Computed values

Compound & Space group & Functional & Electric field gradient (EFG) V$_{zz}$ at gold nuclei [×10²¹ V/m²] & EFG asymmetry (Au) \\
\hline
BaAu$_2$In & P6$_3$/mmc & r2SCAN & 25.2 & 0.00 \\